Computed values

Q: What does rev-vdW-DF2 give for the surface reaction SiF(CH3)2_ads → Si(CH3)2_ads + F_ads on single-crystal Mo(110) (remark: this method missed its lab check)?
A: The transition-state energy relative to the adsorbed reactant is 0.51 eV.

Task: estimate the RPBE//rev-vdW-DF2 result for the reaction Cu(hfac)(vtms)* → Cu(vtms)* + hfac* on Cu(111) (hfac: hexafluoroacetylacetonate, vtms: vinyltrimethylsilane, SiC5H12) (remark: the reactant is unbound in this method, so this means little; the top lies below the separated reactants or products).
Answer: transition-state energy relative to the adsorbed reactant 0.02 eV

Q: What does optB88-vdW//rev-vdW-DF2 give for scission of CH3NC(CH3)NCH2* into CH2NC(CH3)NCH2* and H* on the (100) face of the δ phase of Ni2Si terminated by Ni (axes b < a < c) (remark: the same calculation in rev-vdW-DF2 missed its lab check)?
A: The transition-state energy relative to the adsorbed reactant is 1.21 eV and the transition-state level on the energy profile, with the gas-phase reactant as zero is -1.54 eV.

Task: estimate the rev-vdW-DF2 result for the reaction Ti(CH3)* → Ti* + CH3* on Al-terminated γ-TiAl(110) (remark: this method missed its lab check).
Answer: transition-state energy relative to the adsorbed reactant 1.01 eV

Q: What does r²SCAN+rVV10//rev-vdW-DF2 give for the surface reaction cyclo[C(C(C)(CH3))CHCHC(CH)CHCH](a) → cyclo[C(C(C)(CH3))CHCHC(C)CHCH](a) + H(a) on the Ru(10-11) facet (remark: the same calculation in rev-vdW-DF2 missed its lab check)?
A: The transition-state energy relative to the adsorbed reactant is 0.59 eV.

Q: What does rev-vdW-DF2 give for the dissociation step *Al(C2H5)3Br → *Al(C2H5)2Br + *C2H5 on the (111) facet of Al3Sc terminated by both Al and Sc (remark: this method missed its lab check; DFT didn't follow the whole path)?
A: The transition-state energy relative to the adsorbed reactant is 0.32 eV.

Task: estimate the rev-vdW-DF2 result for the reaction H2* → 2 H* on Al/Ni-terminated NiAl(110) precovered with 7.5 Al(CH3) per nm² (0.94 nm² cell) (remark: this method missed its lab check on clean surfaces' barriers; the layer rearranges into a higher form than its reference, and a lower one may exist; a lower path, on which other bonds change too, may exist; DFT didn't follow the whole path).
Answer: transition-state energy relative to the adsorbed reactant 1.40 eV, activation energy of the reverse reaction from the separately adsorbed products 1.52 eV, transition-state level on the energy profile, with the gas-phase reactant as zero 1.34 eV and change in transition-state energy from the clean surface, with both energies relative to the gas 1.17 eV

Task: estimate the r²SCAN+rVV10//rev-vdW-DF2 result for AlH2(N(CH3)3)* → AlH(N(CH3)3)* + H* on Al/Co-terminated CoAl(110) (remark: the same calculation in rev-vdW-DF2 missed its lab check; the slab's lower magnetic state isn't used).
Answer: transition-state energy relative to the adsorbed reactant 0.01 eV

Task: estimate the r²SCAN+rVV10//rev-vdW-DF2 result for SiH3N(CH3)2* → SiH2N(CH3)2* + H* on the Si-terminated NbSi2(10-12) surface (remark: the same calculation in rev-vdW-DF2 missed its lab check; it probably has a faster way to split).
Answer: transition-state energy relative to the adsorbed reactant 0.06 eV and transition-state level on the energy profile, with the gas-phase reactant as zero -1.78 eV

Task: estimate the r²SCAN+rVV10//rev-vdW-DF2 result for the dissociation of adsorbed CH3NH into adsorbed CH3N and H on the Al/Ir-terminated IrAl(110) surface (remark: the same calculation in rev-vdW-DF2 missed its lab check).
Answer: transition-state energy relative to the adsorbed reactant 0.88 eV

Q: What does optB88-vdW//rev-vdW-DF2 give for the dissociation of adsorbed CH3NH to adsorbed CH2NH and H on Sc/Si-terminated ScSi(010) (unit cell with c < a < b) (remark: the same calculation in rev-vdW-DF2 missed its lab check)?
A: The transition-state energy relative to the adsorbed reactant is 1.27 eV.

Task: estimate the optB88-vdW//rev-vdW-DF2 result for Ta(NH2)I_ads → Ta(HI)(NH)_ads on TaN(10-11) (ε phase, N surface termination) (remark: the same calculation in rev-vdW-DF2 missed its lab check).
Answer: transition-state energy relative to the adsorbed reactant 2.44 eV

Q: What does rev-vdW-DF2 give for CH2NH* → CHNH* + H* on the Si-terminated Mo5Si3(110) surface (remark: this method missed its lab check)?
A: The transition-state energy relative to the adsorbed reactant is 1.15 eV and the transition-state level on the energy profile, with the gas-phase reactant as zero is -1.11 eV.

Q: What does optB88-vdW//rev-vdW-DF2 give for the dissociation of RhO(acac)* into Rh(acac)* and O* on Rh(111) (acac: acetylacetonate) (remark: the same calculation in rev-vdW-DF2 missed its lab check)?
A: The transition-state energy relative to the adsorbed reactant is 0.52 eV.

Q: What does rev-vdW-DF2 give for Al(N(CH3)2)F_ads → Al(N(CH3)2)_ads + F_ads on RuAl(100) (Al termination) (remark: this method missed its lab check)?
A: The transition-state energy relative to the adsorbed reactant is 0.79 eV.

Q: What does r²SCAN+rVV10//rev-vdW-DF2 give for AlF2I* → AlF2* + I* on the Al-terminated Al3Ti(110) surface (remark: the same calculation in rev-vdW-DF2 missed its lab check)?
A: The transition-state energy relative to the adsorbed reactant is 0.30 eV and the transition-state level on the energy profile, with the gas-phase reactant as zero is -2.20 eV.

Task: estimate the rev-vdW-DF2 result for the surface reaction CH3C_ads → CH2C_ads + H_ads on single-crystal Co(0001) (remark: this method missed its lab check).
Answer: transition-state energy relative to the adsorbed reactant 0.68 eV

Q: What does optB88-vdW//rev-vdW-DF2 give for SiHCl3* → SiCl3* + H* on Si-terminated C54-TiSi2(111) (8.8 preadsorbed Si/nm²) (1.36 nm² of surface per periodic cell) (remark: the same calculation in rev-vdW-DF2 missed its lab check on clean surfaces' barriers)?
A: The transition-state energy relative to the adsorbed reactant is 0.96 eV, the activation energy of the reverse reaction from the separately adsorbed products is 1.50 eV and the transition-state level on the energy profile, with the gas-phase reactant as zero is 0.48 eV.

Task: estimate the r²SCAN+rVV10//rev-vdW-DF2 result for the surface reaction Rh(CH3NC(CH3)NCH2)(ads) → Rh(ads) + CH3NC(CH3)NCH2(ads) on RhAl(110), Al/Rh-terminated (remark: the same calculation in rev-vdW-DF2 missed its lab check; an earlier saddle may be higher).
Answer: transition-state energy relative to the adsorbed reactant 0.41 eV

Task: estimate the RPBE//rev-vdW-DF2 result for the dissociation of adsorbed SiHF2 into adsorbed SiHF and F on the Co/Si-terminated CoSi(100) surface.
Answer: transition-state energy relative to the adsorbed reactant 0.73 eV

Task: estimate the RPBE//rev-vdW-DF2 result for the reaction Mo(N(CH3)2)4* → Mo(N(CH3)2)3* + N(CH3)2* on Mo/N-terminated β-Mo2N(001).
Answer: transition-state energy relative to the adsorbed reactant 0.14 eV and transition-state level on the energy profile, with the gas-phase reactant as zero -0.33 eV

Task: estimate the RPBE//rev-vdW-DF2 result for decomposition of adsorbed SiClCH3 to adsorbed CH3 and adsorbed SiCl on the Ni(111) surface.
Answer: transition-state energy relative to the adsorbed reactant 0.88 eV

Task: estimate the optB88-vdW//rev-vdW-DF2 result for the reaction Al(C2H5)3* → Al(C2H5)2* + C2H5* on Al-terminated θ-CuAl2(001) precovered with 21.9 Cu per nm² (1.46 nm² cell) (remark: the same calculation in rev-vdW-DF2 missed its lab check on clean surfaces' barriers; the surface itself rearranges; the layer rearranges into a lower form than its reference; an adsorbed state may be short-lived; the layer has a lower arrangement that the search missed; counts from the reactant's rearranged layer; the layer is metastable).
Answer: transition-state energy relative to the adsorbed reactant 0.30 eV

Q: What does optB88-vdW//rev-vdW-DF2 give for the reaction SiH4* → SiH3* + H* on Si-terminated MnP-type RhSi(011) (axes b < a < c) (remark: the same calculation in rev-vdW-DF2 missed its lab check)?
A: The transition-state energy relative to the adsorbed reactant is 0.05 eV and the transition-state level on the energy profile, with the gas-phase reactant as zero is -0.32 eV.

Q: What does RPBE//rev-vdW-DF2 give for the decomposition of surface-bound SiH2SiH2 to 2 surface-bound SiH2 fragments on nickel/silicon-terminated NiSi(111)?
A: The transition-state energy relative to the adsorbed reactant is 0.20 eV.

Task: estimate the rev-vdW-DF2 result for the reaction Ru(acac)* → Ru* + acac* on Ru/Si-terminated CsCl-type RuSi(110) (acac: acetylacetonate) (remark: this method missed its lab check).
Answer: transition-state energy relative to the adsorbed reactant 1.10 eV

Task: estimate the optB88-vdW//rev-vdW-DF2 result for the reaction MeCpH* → (MeCp)* + H* on Si-terminated PtSi(011) (axes b < a < c) (MeCpH: 1-methylcyclopentadiene) (remark: the same calculation in rev-vdW-DF2 missed its lab check).
Answer: transition-state energy relative to the adsorbed reactant 1.28 eV and transition-state level on the energy profile, with the gas-phase reactant as zero -0.90 eV

Q: What does rev-vdW-DF2 give for the dissociation step Si3H8(a) → SiH3SiH2(a) + SiH3(a) on the Si-terminated CoSi2(111) slab with extra Si preadsorbed at an areal density of 16.1 nm⁻² (1.12 nm² of surface per periodic cell) (remark: this method missed its lab check on clean surfaces' barriers)?
A: The transition-state energy relative to the adsorbed reactant is 0.94 eV, the activation energy of the reverse reaction from the separately adsorbed products is 2.10 eV, the transition-state level on the energy profile, with the gas-phase reactant as zero is 0.45 eV and the change in transition-state energy from the clean surface, with both energies relative to the gas is 0.22 eV.

Task: estimate the rev-vdW-DF2 result for the reaction CH3CH2C* → CH3CHC* + H* on Si-terminated tetragonal MoSi2(112) (remark: this method missed its lab check).
Answer: transition-state energy relative to the adsorbed reactant 1.14 eV

Q: What does r²SCAN+rVV10//rev-vdW-DF2 give for the reaction ZrCl4* → ZrCl3* + Cl* on Si-terminated ZrSi2(021) (axes c < a < b) (remark: the same calculation in rev-vdW-DF2 missed its lab check; the barrier may be too low, as DFT didn't follow the whole path)?
A: The transition-state energy relative to the adsorbed reactant is 0.05 eV and the transition-state level on the energy profile, with the gas-phase reactant as zero is -1.59 eV.

Task: estimate the RPBE//rev-vdW-DF2 result for the reaction SiCl2CH3* → SiClCH3* + Cl* on Si-terminated TaSi2(10-12).
Answer: transition-state energy relative to the adsorbed reactant 0.33 eV

Task: estimate the rev-vdW-DF2 result for SiHF2* → SiF2* + H* on the Si-terminated NiSi2(111) surface (remark: this method missed its lab check).
Answer: transition-state energy relative to the adsorbed reactant 0.87 eV